At the vdW-DF-cx level, a (10-10)-oriented surface of TiPdGe (P-62m, hexagonal) (3.8-Å-thick slab) shows a work function of 4.50 eV.
At the rSCAN level, neutral copper at an interstitial site in GaGeTe (R-3m, rhombohedral) (24 atoms per supercell, pure elements as reference) (remark: doubtful: it includes the strain energy of another functional's geometry) shows a formation energy E_f of 1.68 eV.
According to DFT-PBEsol, VSi2 (P3112, trigonal) has an electronic DOS in a window of about ±0.4 eV centered on the Fermi energy of 0.464 states/eV per atom.
At the HSE06@PBE level, a (11-20)-oriented surface of MgZnSSe (R3m, rhombohedral) (8.1-Å-thick slab) shows a valence band maximum below the vacuum level of 6.77 eV.